bare monoclinic ZrO2(-111), surface Zr atom (bonded to 6 O, and to Cl of the adsorbate; 1.3 Å below the adsorbate-free surface's top heavy atom; one of 4 alike) beside reacted SiHCl3 (split into Cl2HSi (on O and Zr) and Cl (on Zr)), coverage 0.75 per nm²; r2SCAN ΔSCF on r2SCAN+rVV10 geometries (remark: its lab check passed, but had no case like this; other products may be lower; less sure for a transition metal in a compound); zirconium 3d5/2 core-electron binding energy shift (ΔCEBE) from the same level in the substrate: 0.09 eV; initial-state term of ΔE<sub>B</sub>(Zr 3d5/2) relative to the substrate line: 0.08 eV; relaxation contribution to the Zr 3d5/2 chemical shift with respect to the substrate peak: 0.01 eV
reaction Rh(cod)(Cp)* → Rh(cyclo[CCHCHCHCH])(cod)* + H* on Rh(111) precovered with 10.2 H per nm², 1.57 nm² cell, cod: 1,5-cyclooctadiene; harmonic transition-state theory on rev-vdW-DF2 (remark: this method missed its lab check on clean surfaces' barriers; the barrier may be too high, as the path starts above the reactants' lowest state; may be too fast, as any rise to the separated fragments isn't counted); log10 of the forward rate coefficient in s⁻¹ at 200 °C: 9.9; log10 of the forward rate coefficient in s⁻¹ at 300 °C: 10.5; log10 of the forward rate coefficient in s⁻¹ at 400 °C: 10.9